[PBEsol] MnMoP₂ (space group P6₃/mmc), neutral vacant P site (VP), 32-atom cell: average outward movement of the atoms coordinating the defect site = 0.069 Å, maximum host-atom displacement = 0.144 Å
[r²SCAN] rock-salt HfN (space group Fm3̄m), Sb incorporated on the Hf sublattice (SbHf), 1 in 27: DOS near E_F (about ±0.4 eV) = 0.283 states/eV per atom